Simulation summary

## Ag4Cu [P4/mmm], (101) surface, 8.4 Å film
vdW-DF3-opt1 results
remark: doubtful: it includes the strain energy of another functional's geometry
surface energy per unit area: 1.30 J/m^2

## As4SiSnZn2 [I-42m, #121]
r2SCAN+D3(BJ) results
remark: doubtful
electron effective mass m*: 0.15 m₀